Relaxed structures from a DFT study of CH3 on Te's site in free-standing monolayer 2H-MoTe2

They can include metastable forms and reference structures, such as a clean host or a free molecule. Learned potentials proposed many of the starting structures, and made any amorphous part.

A slab (CH3Mo36Te71, charge -1), relaxed in HSE06:
111
Lattice="21.0747 0 0 -10.5374 18.2512 0 0 0 20" pbc="T T F"
Te 0.089 1.975 7.872
Te 3.558 2 8.102
Te 13.999 2.003 8.128
Te 1.778 5.055 8.122
Te -3.532 8.189 8.123
Te -8.749 17.214 8.129
Te -5.234 17.214 8.14
Te 8.792 17.256 8.127
Te 7.033 2.015 8.176
Te 10.523 2.019 8.187
Te -1.855 5.056 8.206
Te 5.272 5.063 8.166
Te 8.775 5.066 8.186
Te 12.28 5.058 8.203
Te 15.781 5.075 8.204
Te -0.017 8.081 8.17
Te 3.505 8.099 8.189
Te 7.02 8.111 8.198
Te 10.533 8.111 8.198
Te 14.045 8.126 8.198
Te 1.76 11.139 8.193
Te -5.276 11.176 8.183
Te -1.749 11.152 8.194
Te 5.272 11.151 8.193
Te 8.776 11.157 8.192
Te 12.287 11.162 8.19
Te -7.015 14.193 8.163
Te -3.497 14.19 8.178
Te 0.01 14.187 8.181
Te 3.522 14.191 8.189
Te 7.034 14.213 8.2
Te 10.539 14.197 8.16
Te -1.742 17.224 8.175
Te 1.764 17.229 8.202
Te 5.279 17.259 8.169
Te 17.617 2.112 8.267
Mo 0.049 0.119 9.858
Mo -1.355 2.906 9.916
Mo 1.708 2.881 9.858
Mo 5.253 3.03 9.94
H 0.107 4.089 9.875
Mo -0.018 6.045 9.935
Mo -8.777 15.203 9.938
Mo 8.826 15.252 9.949
Mo -6.988 18.241 9.905
Mo 7.061 18.234 9.938
Mo 14.064 0.019 9.971
Mo 8.769 3.038 9.971
Mo 12.281 3.005 9.977
Mo 15.653 3.005 9.967
Mo 3.512 6.046 9.952
Mo 7.015 6.069 9.971
Mo 10.518 6.077 9.98
Mo 14.02 6.1 9.977
Mo -3.581 6.259 9.962
Mo -1.772 9.111 9.967
Mo 1.737 9.097 9.968
Mo 5.257 9.12 9.979
Mo 8.778 9.13 9.981
Mo 12.287 9.14 9.979
Mo -5.259 9.162 9.974
Mo -7.029 12.189 9.968
Mo -3.514 12.174 9.97
Mo 0.009 12.167 9.974
Mo 3.521 12.161 9.978
Mo 7.027 12.172 9.979
Mo 10.53 12.186 9.969
Mo -5.262 15.212 9.952
Mo -1.745 15.204 9.969
Mo 1.761 15.189 9.975
Mo 5.266 15.236 9.969
Mo -3.508 18.229 9.954
Mo -0.011 18.244 9.973
C 0.264 1.856 11.087
H -0.702 2.457 11.508
Te 17.657 2.097 11.619
Te 3.47 1.998 11.701
Te 7 2.013 11.736
Te 1.746 4.947 11.709
Te -1.829 5.029 11.664
Te 5.252 5.041 11.745
Te 15.793 5.072 11.736
Te -0.017 8.049 11.744
Te 3.491 8.071 11.747
Te -1.751 11.147 11.748
Te -7.029 14.222 11.744
Te 7.054 14.239 11.735
Te 10.548 14.226 11.747
Te -5.276 17.237 11.734
Te 1.767 17.231 11.745
Te -8.793 17.286 11.672
Te 5.309 17.272 11.749
Te 8.874 17.338 11.704
Te 10.516 2.017 11.762
Te 14.009 2.001 11.816
Te 8.766 5.06 11.765
Te 12.282 5.056 11.755
Te 7.016 8.102 11.759
Te 10.535 8.111 11.764
Te 14.05 8.127 11.757
Te -3.525 8.18 11.813
Te 1.756 11.131 11.754
Te -5.278 11.182 11.76
Te 5.272 11.152 11.766
Te 8.782 11.166 11.764
Te 12.288 11.173 11.756
Te -3.512 14.201 11.75
Te 0.005 14.189 11.764
Te 3.528 14.198 11.76
Te -1.761 17.229 11.757
H 0.565 1.691 12.128

A slab (CH3Mo36Te71, charge -2, net moment 1 μB), relaxed in r2SCAN+rVV10:
111
Lattice="21.2375 0 0 -10.6187 18.3922 0 0 0 20" pbc="T T F"
Te 0.005 1.853 7.804
Te 3.554 2.039 8.142
Te 0 8.264 8.08
Te -8.812 17.299 8.105
Te 8.82 17.319 8.126
Te -5.285 17.354 8.142
Te 7.095 2.032 8.163
Te 10.618 2.04 8.189
Te 14.146 2.038 8.173
Te 17.706 2.071 8.195
Te -1.761 5.037 8.241
Te 1.752 5.076 8.207
Te 5.298 5.106 8.171
Te 8.837 5.099 8.207
Te 12.386 5.1 8.207
Te 15.924 5.11 8.164
Te -3.522 8.183 8.173
Te 3.521 8.193 8.178
Te 7.058 8.171 8.212
Te 10.612 8.16 8.201
Te 14.17 8.168 8.21
Te -5.3 11.234 8.181
Te 5.305 11.243 8.191
Te 8.839 11.223 8.202
Te 12.389 11.221 8.196
Te -1.769 11.258 8.199
Te 1.778 11.264 8.201
Te -7.059 14.276 8.173
Te -3.525 14.305 8.178
Te 0.007 14.317 8.18
Te 3.54 14.313 8.189
Te 7.069 14.291 8.191
Te 10.613 14.273 8.161
Te -1.76 17.37 8.189
Te 1.775 17.375 8.198
Te 5.301 17.367 8.158
Mo 0.022 0.017 9.847
Mo 1.517 2.764 9.848
H 0.009 3.772 9.847
Mo -1.474 2.752 9.894
Mo 0 6.362 9.935
Mo 12.386 15.292 9.941
Mo -7.071 18.35 9.907
Mo 7.078 18.365 9.933
Mo 10.621 0.005 9.985
Mo 14.18 0.003 9.978
Mo 8.845 3.036 9.985
Mo 12.386 3.04 9.989
Mo 5.354 3.064 9.954
Mo 15.866 3.096 9.971
Mo 7.057 6.118 9.989
Mo 10.613 6.122 9.995
Mo 14.171 6.114 9.988
Mo 3.577 6.171 9.967
Mo 17.635 6.164 9.967
Mo -5.279 9.211 9.984
Mo -1.74 9.199 9.974
Mo 1.736 9.207 9.976
Mo 5.279 9.217 9.992
Mo 8.846 9.184 9.996
Mo 12.382 9.184 9.991
Mo -7.067 12.246 9.978
Mo -3.551 12.275 9.981
Mo 0.004 12.293 9.984
Mo 3.555 12.281 9.989
Mo 7.07 12.256 9.991
Mo 10.617 12.255 9.98
Mo -5.297 15.329 9.96
Mo -1.76 15.325 9.979
Mo 1.77 15.328 9.985
Mo 5.306 15.342 9.976
Mo 8.863 15.314 9.958
Mo -3.548 18.387 9.965
C 0.174 1.72 11.155
H -0.801 2.269 11.537
Te -1.721 4.995 11.619
Te 1.711 4.966 11.623
Te 3.447 2.036 11.664
Te 17.76 2.054 11.68
Te -7.078 14.309 11.748
Te -8.869 17.376 11.685
Te -5.336 17.379 11.745
Te 8.911 17.419 11.702
Te 7.061 2.026 11.775
Te 10.614 2.036 11.786
Te 14.164 2.035 11.787
Te 5.276 5.082 11.772
Te 8.83 5.092 11.774
Te 12.392 5.096 11.776
Te 15.943 5.102 11.79
Te -3.511 8.169 11.779
Te -0.001 8.221 11.842
Te 3.505 8.169 11.781
Te 7.053 8.165 11.774
Te 10.615 8.161 11.789
Te 14.177 8.169 11.768
Te -5.302 11.241 11.783
Te -1.771 11.25 11.761
Te 5.304 11.246 11.793
Te 8.847 11.235 11.778
Te 12.392 11.235 11.772
Te 1.772 11.253 11.766
Te -3.542 14.318 11.769
Te 0.002 14.319 11.785
Te 3.548 14.322 11.78
Te 7.091 14.323 11.762
Te 10.625 14.307 11.76
Te -1.779 17.373 11.765
Te 1.783 17.377 11.769
Te 5.342 17.386 11.767
H 0.488 1.556 12.196

A slab (CH3Mo36Te71, charge -2, net moment 1 μB), relaxed in r2SCAN+rVV10:
111
Lattice="21.2375 0 0 -10.6187 18.3922 0 0 0 20" pbc="T T F"
Te 0.074 2.084 7.614
Te 3.591 2.028 7.787
Te 5.32 5.119 7.844
Te 1.783 5.168 7.771
Te 7.102 2.029 7.868
Te 10.631 2.038 7.892
Te 14.169 2.036 7.893
Te 8.862 5.108 7.887
Te 12.402 5.101 7.92
Te 15.928 5.113 7.909
Te -3.537 8.181 7.888
Te -0.017 8.171 7.873
Te 3.537 8.195 7.871
Te 7.085 8.185 7.882
Te 10.632 8.179 7.902
Te 14.175 8.179 7.925
Te -5.3 11.245 7.908
Te -1.769 11.239 7.913
Te 1.765 11.249 7.887
Te 5.304 11.245 7.885
Te 12.407 11.246 7.92
Te 8.851 11.251 7.916
Te -7.072 14.303 7.893
Te -3.543 14.309 7.915
Te 0.003 14.309 7.893
Te 3.55 14.32 7.911
Te 7.063 14.304 7.875
Te 10.63 14.295 7.899
Te -5.329 17.359 7.875
Te -1.766 17.364 7.892
Te 1.789 17.377 7.914
Te 5.352 17.401 7.904
Te 17.798 2.118 8.029
Te -1.797 5.01 8.001
Te -8.959 17.397 7.996
Te 8.925 17.39 7.995
Mo 1.768 3.089 9.461
Mo 5.319 3.075 9.625
Mo 0.038 6.129 9.649
Mo 3.537 6.126 9.629
Mo 3.551 0.031 9.655
Mo 10.615 0.004 9.69
Mo 14.186 0.006 9.706
Mo -0.07 0.426 9.738
Mo 12.391 3.036 9.7
Mo 8.853 3.057 9.675
Mo 15.852 3.099 9.718
Mo 7.074 6.132 9.661
Mo 10.616 6.133 9.691
Mo 14.168 6.131 9.71
Mo 17.635 6.193 9.714
Mo -5.279 9.215 9.709
Mo -1.765 9.18 9.694
Mo 1.756 9.197 9.668
Mo 5.305 9.198 9.673
Mo 8.849 9.189 9.688
Mo 12.394 9.198 9.705
Mo -7.048 12.273 9.71
Mo -3.538 12.263 9.704
Mo 0.009 12.271 9.69
Mo 3.538 12.255 9.685
Mo 7.049 12.272 9.69
Mo 10.632 12.263 9.704
Mo 8.828 15.214 9.698
Mo 12.409 15.243 9.716
Mo -5.323 15.34 9.697
Mo -1.758 15.329 9.693
Mo 1.765 15.325 9.694
Mo 5.328 15.347 9.698
Mo -3.551 18.38 9.671
Mo 7.089 18.389 9.72
Mo -1.383 2.853 9.751
Te 7.052 2.046 11.447
Te 3.477 2.089 11.379
Te 17.76 2.101 11.447
Te 1.758 5.022 11.4
Te -1.751 5.067 11.424
Te 5.293 5.102 11.432
Te 3.526 8.146 11.445
Te 8.905 17.339 11.43
Te -8.926 17.438 11.403
Te 10.605 2.041 11.485
Te 14.15 2.031 11.525
Te 8.834 5.105 11.464
Te 12.384 5.1 11.482
Te 15.923 5.12 11.523
Te 0.013 8.139 11.468
Te -3.524 8.195 11.524
Te 7.069 8.165 11.466
Te 10.616 8.174 11.488
Te 14.171 8.183 11.491
Te -5.294 11.248 11.508
Te -1.755 11.234 11.48
Te 1.771 11.228 11.475
Te 5.297 11.226 11.48
Te 8.838 11.24 11.472
Te 12.402 11.244 11.493
Te -7.059 14.309 11.525
Te -3.539 14.321 11.483
Te 0.003 14.307 11.492
Te 3.546 14.308 11.473
Te 7.058 14.29 11.515
Te 10.62 14.29 11.515
Te -5.342 17.398 11.474
Te -1.783 17.378 11.476
Te 1.775 17.373 11.479
Te 5.338 17.385 11.513
C -0.211 1.719 11.557
H -0.531 2.809 11.559
H 0.816 1.851 11.903
H 20.437 1.31 12.386

A slab (CH3Mo36Te71, charge -2, net moment 1 μB), relaxed in r2SCAN+rVV10:
111
Lattice="21.2375 0 0 -10.6187 18.3922 0 0 0 20" pbc="T T F"
Te -0.068 2.084 7.729
Te 7.099 2.031 7.995
Te 10.629 2.041 8.023
Te 14.171 2.038 8.025
Te 17.705 2.042 8.004
Te -1.764 5.106 8.005
Te 5.313 5.115 8.03
Te 8.852 5.1 8.037
Te 12.394 5.106 8.03
Te 15.934 5.107 8.007
Te -3.527 8.169 8.024
Te 0.009 8.177 7.999
Te 3.541 8.216 7.98
Te 7.071 8.179 8.034
Te 10.618 8.176 8.03
Te 14.165 8.172 8.029
Te -5.301 11.234 8.023
Te -1.769 11.242 8.017
Te 1.763 11.245 8.023
Te 5.3 11.246 8.016
Te 8.842 11.247 8.034
Te 12.398 11.243 8.036
Te -7.055 14.295 7.993
Te -3.546 14.313 8.03
Te -0.005 14.309 8.011
Te 3.532 14.31 8.024
Te 7.043 14.284 7.978
Te 10.617 14.303 8.033
Te -5.347 17.393 8.019
Te -1.78 17.374 8.031
Te 1.768 17.37 8.017
Te 5.312 17.362 7.999
Te 3.485 2.124 8.085
Te 1.806 5.076 8.08
Te -8.944 17.379 8.085
Te 8.897 17.356 8.081
Mo 3.514 0.016 9.802
Mo 7.065 0.011 9.815
Mo 10.626 0.001 9.815
Mo 17.676 -0.001 9.789
Mo -0.059 0.351 9.787
Mo 1.437 2.943 9.786
Mo -1.645 2.994 9.766
Mo 8.857 3.038 9.82
Mo 5.41 3.068 9.82
Mo 12.4 3.057 9.817
Mo 15.942 3.08 9.806
Mo 7.087 6.134 9.82
Mo 10.627 6.13 9.821
Mo 14.175 6.122 9.816
Mo 17.693 6.114 9.806
Mo -0.008 6.153 9.79
Mo 3.593 6.246 9.812
Mo -5.296 9.192 9.816
Mo -1.751 9.197 9.807
Mo 1.774 9.193 9.808
Mo 5.281 9.217 9.814
Mo 8.845 9.2 9.819
Mo 12.394 9.191 9.82
Mo -7.05 12.27 9.82
Mo -3.535 12.256 9.815
Mo -0.007 12.273 9.81
Mo 3.535 12.265 9.811
Mo 7.048 12.278 9.814
Mo 10.621 12.255 9.82
Mo -8.793 15.241 9.82
Mo 8.771 15.224 9.812
Mo -5.324 15.334 9.815
Mo -1.763 15.324 9.813
Mo 1.757 15.329 9.81
Mo 5.316 15.326 9.808
Mo 3.549 18.376 9.807
C -0.256 2.194 11.26
H -0.097 1.065 11.502
Te 3.466 2.108 11.532
H 0.801 2.617 11.503
Te 1.785 5.091 11.527
Te -8.941 17.404 11.531
Te 8.873 17.368 11.527
Te 7.098 2.025 11.644
Te 10.633 2.037 11.612
Te 14.183 2.034 11.596
Te 17.753 2.046 11.563
Te -1.743 5.062 11.563
Te 5.31 5.12 11.608
Te 8.852 5.099 11.604
Te 12.399 5.104 11.607
Te 15.944 5.101 11.613
Te -3.518 8.16 11.596
Te 0.008 8.162 11.604
Te 3.534 8.218 11.643
Te 7.067 8.182 11.602
Te 10.617 8.177 11.611
Te 14.169 8.17 11.607
Te -5.295 11.232 11.612
Te -1.765 11.237 11.604
Te 1.761 11.242 11.596
Te 5.297 11.248 11.611
Te 8.837 11.249 11.602
Te 12.399 11.244 11.605
Te -7.05 14.297 11.646
Te -3.544 14.313 11.598
Te -0.003 14.307 11.61
Te 3.534 14.313 11.596
Te 7.038 14.289 11.645
Te 10.611 14.304 11.605
Te -5.355 17.397 11.602
Te -1.779 17.372 11.598
Te 1.775 17.369 11.605
Te 5.325 17.372 11.603
H -0.639 2.414 12.271

A slab (CH3Mo36Te71, charge -2, net moment 1 μB), relaxed in r2SCAN+rVV10:
111
Lattice="21.2375 0 0 -10.6187 18.3922 0 0 0 20" pbc="T T F"
Te 0.09 1.883 7.836
Te 3.564 2.004 8.112
Te 14.121 2.028 8.149
Te -0.007 8.266 8.095
Te -8.774 17.286 8.102
Te -5.263 17.339 8.142
Te 8.856 17.352 8.136
Te 7.076 2.033 8.184
Te 10.606 2.038 8.193
Te 17.722 2.111 8.234
Te 1.718 5.089 8.178
Te 5.286 5.095 8.169
Te 8.839 5.101 8.2
Te 12.39 5.096 8.215
Te 15.935 5.115 8.194
Te -3.521 8.213 8.156
Te 3.512 8.163 8.209
Te 7.063 8.161 8.212
Te 10.621 8.161 8.205
Te 14.18 8.174 8.215
Te -5.293 11.241 8.186
Te 5.312 11.234 8.201
Te 8.846 11.224 8.205
Te 12.397 11.223 8.198
Te -1.761 11.26 8.21
Te 1.785 11.263 8.202
Te -7.043 14.268 8.168
Te -3.512 14.303 8.181
Te 0.017 14.315 8.186
Te 3.553 14.314 8.195
Te 7.085 14.304 8.2
Te 10.626 14.282 8.169
Te -1.752 17.364 8.183
Te 1.782 17.373 8.207
Te 5.324 17.386 8.174
Te -1.768 5.033 8.287
Mo 0.109 0.033 9.849
Mo -1.394 2.719 9.915
Mo 1.655 2.839 9.868
H 0.085 3.769 9.866
Mo -8.818 15.288 9.943
Mo -7.041 18.348 9.911
Mo 7.104 18.389 9.944
Mo 10.612 0 9.988
Mo 14.177 0.018 9.983
Mo 5.278 3.048 9.953
Mo 12.378 3.026 9.991
Mo 8.834 3.053 9.986
Mo 15.798 3.062 9.978
Mo 3.527 6.085 9.965
Mo 7.051 6.1 9.987
Mo 10.607 6.12 9.996
Mo 14.163 6.127 9.994
Mo -3.591 6.244 9.98
Mo 0.02 6.361 9.953
Mo -5.266 9.224 9.991
Mo -1.748 9.199 9.985
Mo 1.729 9.213 9.984
Mo 5.29 9.193 9.995
Mo 8.849 9.179 9.997
Mo 12.39 9.19 9.995
Mo -7.06 12.251 9.982
Mo -3.544 12.281 9.986
Mo 0.017 12.292 9.991
Mo 3.56 12.275 9.995
Mo 7.08 12.257 9.994
Mo 10.625 12.256 9.982
Mo -5.287 15.321 9.963
Mo -1.752 15.328 9.983
Mo 1.778 15.323 9.99
Mo 5.317 15.346 9.982
Mo 8.883 15.336 9.96
Mo -3.536 18.37 9.966
C 0.265 1.741 11.122
H -0.709 2.327 11.531
Te -1.733 4.993 11.606
Te 3.468 1.998 11.712
Te 17.766 2.098 11.659
Te 1.688 4.978 11.681
Te -8.83 17.364 11.696
Te 8.953 17.452 11.696
Te 7.042 2.028 11.755
Te 10.6 2.036 11.785
Te 14.135 2.025 11.82
Te 5.264 5.071 11.771
Te 8.829 5.094 11.781
Te 12.393 5.092 11.774
Te 15.947 5.106 11.777
Te 3.499 8.133 11.758
Te -3.514 8.204 11.816
Te 7.059 8.152 11.777
Te 10.623 8.161 11.789
Te 14.184 8.175 11.773
Te 5.312 11.236 11.791
Te 8.855 11.235 11.78
Te 12.398 11.238 11.776
Te -5.298 11.25 11.789
Te -1.763 11.256 11.766
Te 1.781 11.255 11.779
Te -7.062 14.303 11.759
Te -3.531 14.318 11.775
Te 0.011 14.319 11.791
Te 3.561 14.323 11.784
Te 7.108 14.335 11.762
Te 10.638 14.316 11.758
Te -5.313 17.364 11.752
Te -1.772 17.37 11.776
Te 1.786 17.377 11.768
Te 5.359 17.403 11.765
Te -0.006 8.231 11.853
H 0.575 1.578 12.164

A slab (CH3Mo36Te71, charge -2, net moment 3 μB), relaxed in r2SCAN+rVV10:
111
Lattice="21.2375 0 0 -10.6187 18.3922 0 0 0 20" pbc="T T F"
Te 0.064 1.897 7.853
Te 3.548 2.014 8.118
Te 14.097 2.004 8.127
Te -3.514 8.25 8.127
Te -0.008 8.284 8.093
Te -8.796 17.295 8.111
Te -5.281 17.346 8.149
Te 8.845 17.344 8.136
Te 7.066 2.037 8.187
Te 10.601 2.039 8.204
Te 17.718 2.082 8.216
Te 1.717 5.101 8.181
Te 5.286 5.099 8.173
Te 8.843 5.101 8.2
Te 12.407 5.09 8.209
Te 3.512 8.17 8.209
Te 7.067 8.16 8.212
Te 10.63 8.153 8.212
Te 14.193 8.155 8.214
Te -5.301 11.244 8.194
Te 5.311 11.234 8.203
Te 8.847 11.219 8.206
Te 12.397 11.215 8.198
Te -1.764 11.278 8.207
Te 1.78 11.27 8.203
Te -7.056 14.273 8.172
Te -3.527 14.311 8.182
Te 0.003 14.322 8.186
Te 3.544 14.314 8.197
Te 7.079 14.299 8.199
Te 10.621 14.275 8.173
Te -1.768 17.369 8.185
Te 1.76 17.364 8.201
Te 5.305 17.379 8.183
Te -1.752 5.06 8.276
Te 15.997 5.073 8.251
Mo 0.075 0.036 9.855
Mo -1.436 2.758 9.916
Mo 1.639 2.858 9.872
H 0.066 3.788 9.87
Mo 12.405 15.293 9.948
Mo -7.06 18.358 9.917
Mo 7.103 18.377 9.945
Mo 14.138 0.012 9.985
Mo 15.785 2.944 9.979
Mo 12.39 3.03 9.993
Mo 5.268 3.053 9.957
Mo 8.823 3.058 9.989
Mo 3.527 6.095 9.967
Mo 7.057 6.102 9.989
Mo 10.619 6.104 9.998
Mo 14.169 6.114 9.995
Mo -3.518 6.326 9.98
Mo 0.025 6.381 9.953
Mo -5.261 9.214 9.992
Mo -1.755 9.224 9.984
Mo 1.729 9.221 9.984
Mo 5.292 9.192 9.996
Mo 8.85 9.176 9.999
Mo 12.407 9.183 9.996
Mo 10.626 12.246 9.985
Mo -7.073 12.255 9.984
Mo -3.547 12.29 9.988
Mo 0.011 12.303 9.991
Mo 3.556 12.276 9.995
Mo 7.082 12.254 9.995
Mo -5.302 15.326 9.967
Mo -1.768 15.335 9.986
Mo 1.764 15.323 9.991
Mo 5.31 15.337 9.983
Mo 8.876 15.328 9.962
Mo -3.549 18.377 9.971
Mo -0.017 18.383 9.99
C 0.231 1.761 11.111
H -0.729 2.352 11.53
Te -1.719 5.021 11.615
Te 3.452 2.009 11.716
Te 17.766 2.069 11.679
Te 1.686 4.996 11.683
Te 16.009 5.066 11.721
Te -8.852 17.372 11.699
Te 8.936 17.439 11.705
Te 7.032 2.033 11.76
Te 10.596 2.037 11.779
Te 14.112 2.001 11.846
Te 5.264 5.078 11.771
Te 8.834 5.095 11.786
Te 12.41 5.086 11.783
Te 3.498 8.141 11.759
Te -3.506 8.239 11.844
Te 7.062 8.152 11.78
Te 10.632 8.153 11.784
Te 14.198 8.156 11.776
Te 5.311 11.235 11.79
Te 8.855 11.23 11.783
Te 12.398 11.229 11.781
Te -5.304 11.251 11.784
Te -1.766 11.273 11.769
Te 1.777 11.261 11.779
Te -7.075 14.306 11.763
Te -3.544 14.324 11.779
Te -0.002 14.325 11.793
Te 3.552 14.322 11.784
Te 7.102 14.329 11.765
Te 10.631 14.308 11.76
Te -5.33 17.37 11.754
Te -1.787 17.374 11.78
Te 1.765 17.367 11.778
Te 5.339 17.397 11.758
Te -0.008 8.25 11.854
H 0.547 1.589 12.147

A slab (CH3Mo36Te71, charge -2, net moment 3 μB), relaxed in HSE06:
111
Lattice="21.0747 0 0 -10.5374 18.2512 0 0 0 20" pbc="T T F"
Te 0.065 1.88 7.864
Te 3.522 1.995 8.111
Te 13.976 1.985 8.116
Te -3.487 8.199 8.114
Te -0.01 8.232 8.086
Te -8.722 17.162 8.107
Te -5.239 17.213 8.143
Te 8.775 17.214 8.137
Te 7.006 2.024 8.183
Te 10.514 2.025 8.198
Te 17.574 2.066 8.227
Te 1.698 5.058 8.19
Te 5.244 5.061 8.164
Te 8.771 5.064 8.191
Te 12.307 5.053 8.202
Te 3.482 8.109 8.203
Te 7.01 8.1 8.205
Te 10.547 8.093 8.205
Te 14.082 8.098 8.206
Te 8.777 11.136 8.198
Te 12.299 11.134 8.19
Te -5.263 11.163 8.187
Te -1.752 11.2 8.2
Te 1.768 11.191 8.195
Te 5.269 11.151 8.195
Te -7.003 14.166 8.166
Te -3.501 14.205 8.175
Te 0.002 14.216 8.18
Te 3.516 14.207 8.189
Te 7.023 14.192 8.196
Te 10.538 14.168 8.168
Te -1.756 17.238 8.178
Te 1.743 17.231 8.196
Te 5.262 17.248 8.182
Te -1.737 5.015 8.293
Te 15.872 5.038 8.253
Mo 0.083 0.024 9.848
Mo -1.42 2.72 9.919
Mo 1.642 2.827 9.868
Mo 5.221 3.033 9.945
H 0.08 3.753 9.867
Mo 0.023 6.353 9.946
Mo 12.31 15.175 9.937
Mo -6.999 18.218 9.907
Mo 7.042 18.234 9.941
Mo 14.023 0.01 9.974
Mo 15.637 2.918 9.971
Mo 8.751 3.04 9.974
Mo 12.286 3.009 9.98
Mo 3.507 6.05 9.954
Mo 7.001 6.056 9.974
Mo 10.532 6.059 9.983
Mo 14.049 6.076 9.982
Mo -3.497 6.305 9.971
Mo -5.224 9.15 9.978
Mo 5.25 9.127 9.981
Mo 8.78 9.109 9.983
Mo 12.31 9.118 9.981
Mo -1.744 9.167 9.972
Mo 1.716 9.162 9.971
Mo -7.023 12.163 9.971
Mo -3.522 12.202 9.974
Mo 0.011 12.214 9.977
Mo 3.529 12.187 9.981
Mo 7.026 12.16 9.981
Mo 10.542 12.154 9.971
Mo -5.26 15.21 9.955
Mo -1.755 15.22 9.972
Mo 1.75 15.206 9.979
Mo 5.263 15.22 9.972
Mo 8.808 15.21 9.952
Mo -3.523 18.236 9.958
Mo -0.021 18.244 9.977
C 0.237 1.735 11.098
H -0.73 2.326 11.521
Te -1.709 4.984 11.588
Te 3.432 1.99 11.706
Te 6.974 2.021 11.737
Te 17.614 2.054 11.66
Te 1.674 4.961 11.657
Te 15.881 5.033 11.699
Te 3.47 8.082 11.737
Te -1.753 11.196 11.75
Te -7.021 14.197 11.743
Te 7.045 14.219 11.744
Te 10.549 14.198 11.741
Te -8.777 17.236 11.683
Te -5.285 17.236 11.737
Te 5.292 17.262 11.743
Te 8.868 17.303 11.688
Te 10.507 2.024 11.758
Te 13.987 1.983 11.836
Te 5.224 5.041 11.753
Te 8.762 5.059 11.765
Te 12.308 5.05 11.763
Te 7.006 8.092 11.756
Te 10.548 8.094 11.761
Te 14.085 8.101 11.756
Te -3.48 8.192 11.834
Te -0.009 8.203 11.839
Te 8.785 11.144 11.762
Te 12.299 11.146 11.761
Te -5.266 11.171 11.763
Te 1.764 11.182 11.759
Te 5.269 11.151 11.77
Te -3.517 14.217 11.759
Te -0.004 14.218 11.773
Te 3.522 14.213 11.766
Te -1.775 17.242 11.761
Te 1.746 17.233 11.759
H 0.546 1.579 12.136

A slab (CH3Mo36Te71, charge -2, net moment 1 μB), relaxed in HSE06:
111
Lattice="21.0747 0 0 -10.5374 18.2512 0 0 0 20" pbc="T T F"
Te -0.001 1.836 7.823
Te 3.535 2.012 8.143
Te 0 8.212 8.081
Te -8.744 17.163 8.108
Te -5.241 17.219 8.145
Te 8.748 17.177 8.127
Te 7.055 2.008 8.151
Te 10.539 2.025 8.193
Te 14.03 2.014 8.164
Te 17.562 2.037 8.193
Te 1.743 5.035 8.229
Te 5.254 5.063 8.19
Te 8.77 5.06 8.203
Te 12.296 5.061 8.207
Te 15.808 5.066 8.183
Te -3.494 8.145 8.16
Te 7.001 8.111 8.211
Te 10.532 8.095 8.203
Te 14.065 8.11 8.208
Te 3.494 8.158 8.161
Te 8.772 11.135 8.198
Te 12.295 11.134 8.194
Te -5.262 11.157 8.18
Te -1.756 11.181 8.2
Te 1.763 11.186 8.203
Te 5.266 11.165 8.189
Te -7.005 14.168 8.173
Te -3.498 14.199 8.177
Te 0.007 14.212 8.178
Te 3.51 14.205 8.187
Te 7.013 14.179 8.189
Te 10.532 14.158 8.16
Te -1.744 17.235 8.188
Te 1.76 17.239 8.197
Te 5.254 17.228 8.159
Te -1.75 4.997 8.255
Mo 1.516 2.73 9.848
H 0.012 3.728 9.847
Mo -10.522 18.249 9.844
Mo -1.484 2.723 9.896
Mo 5.336 3.002 9.949
Mo -0.004 6.331 9.934
Mo 8.793 15.189 9.949
Mo 12.29 15.171 9.934
Mo -7.014 18.2 9.904
Mo 7.018 18.21 9.928
Mo 10.54 0.002 9.978
Mo 14.066 0 9.972
Mo 8.776 3.015 9.978
Mo 12.298 3.016 9.982
Mo 15.733 3.037 9.966
Mo 7.015 6.075 9.98
Mo 10.532 6.068 9.986
Mo 14.058 6.078 9.982
Mo -3.56 6.167 9.963
Mo 3.542 6.183 9.963
Mo -1.73 9.142 9.968
Mo 1.727 9.147 9.97
Mo 8.776 9.116 9.986
Mo 12.291 9.116 9.983
Mo -5.238 9.152 9.978
Mo 5.236 9.158 9.984
Mo -7.016 12.155 9.97
Mo -3.526 12.188 9.974
Mo 0.002 12.208 9.977
Mo 3.53 12.193 9.981
Mo 7.02 12.163 9.981
Mo 10.535 12.157 9.971
Mo -5.254 15.211 9.954
Mo -1.746 15.209 9.972
Mo 1.755 15.211 9.978
Mo 5.262 15.22 9.969
Mo -3.513 18.245 9.959
C 0.161 1.696 11.139
H -0.814 2.239 11.529
Te 1.708 4.935 11.598
Te -1.712 4.958 11.6
Te 3.432 2.009 11.658
Te 17.612 2.018 11.676
Te 5.235 5.04 11.74
Te -1.757 11.174 11.747
Te -7.024 14.2 11.734
Te 7.036 14.209 11.748
Te 10.543 14.192 11.745
Te -8.802 17.237 11.672
Te -5.29 17.242 11.732
Te 8.836 17.27 11.689
Te 7.022 2.002 11.775
Te 10.535 2.022 11.768
Te 14.046 2.011 11.784
Te 8.764 5.053 11.762
Te 12.301 5.058 11.762
Te 15.824 5.059 11.76
Te -3.484 8.133 11.781
Te 3.48 8.138 11.786
Te 6.997 8.106 11.758
Te 10.534 8.097 11.769
Te 14.071 8.112 11.755
Te 0 8.172 11.833
Te 8.78 11.147 11.764
Te 12.296 11.148 11.758
Te -5.265 11.164 11.769
Te 1.758 11.177 11.751
Te 5.267 11.168 11.778
Te -3.514 14.211 11.757
Te 0.002 14.213 11.773
Te 3.519 14.213 11.766
Te -1.763 17.238 11.752
Te 1.767 17.242 11.756
Te 5.294 17.244 11.754
H 0.479 1.542 12.177
